Computed values

Ga5NiSc [P4/mmm]
functional: r²SCAN
density of states N(E) averaged over approximately EF ± 0.4 eV: 0.329 states/eV per atom